At the ωB97M-V//ωB97X-D3(BJ) level, gaseous VCl3(NHtBu) (name: (tert-butylamido)trichlorovanadium) shows a V 3d share of the extra electron's orbital in the relaxed anion of 65 %, a Cl 3p share of the extra electron's orbital in the relaxed anion of 16 %, a N 2p share of the extra electron's orbital in the relaxed anion of 14 % and a root-mean-square radius of the extra electron's orbital in the relaxed anion of 1.5 Å.